[time-dependent r²SCAN] rock salt BaS in Fm-3m, No. 225: TDDFT principal electron energy-loss peak position = 24.6 eV
[time-dependent r²SCAN] Bi3RuO7 in C2221, No. 20: TDDFT principal electron energy-loss peak position = 20.5 eV